Computed values

We ran harmonic transition-state theory on RPBE//rev-vdW-DF2 on H2* dissociation to 2 H* on Al3Ta(110) (Al-terminated, 2.9 I/nm² precoverage) (1.4 nm² cell) (remark: the saddle is mainly another motion than the bond's breaking) and found that its decadic logarithm of the forward rate coefficient in s⁻¹ at 200 °C is 1.9, its decadic logarithm of the forward rate coefficient in s⁻¹ at 300 °C is 3.4, its decadic logarithm of the forward rate coefficient in s⁻¹ at 400 °C is 4.5, its log10 of the site-normalized backward rate constant in s⁻¹ at unit coverages, 300 °C is 1.1 and its log10 of the reactive uptake coefficient at 300 °C, excluding site blocking by the layer is -9.1.

We ran harmonic transition-state theory on optB88-vdW//rev-vdW-DF2 on bond scission in Al(CH3)3* to give Al(CH3)2* and CH3* on Al-terminated RuAl(100) with a pre-existing Cl adlayer of 5.6 atoms per nm² (1.07 nm² cell) (remark: the same calculation in rev-vdW-DF2 missed its lab check on clean surfaces' barriers; the search may have missed a lower arrangement of the layer) and found that its decadic logarithm of the forward rate coefficient in s⁻¹ at 200 °C is 9.1, its decadic logarithm of the forward rate coefficient in s⁻¹ at 300 °C is 10.0, its decadic logarithm of the forward rate coefficient in s⁻¹ at 400 °C is 10.6, its log10 of the site-normalized backward rate constant in s⁻¹ at unit coverages, 300 °C is 6.6 and its log10 of the reactive uptake coefficient at 300 °C, excluding site blocking by the layer is 0.0.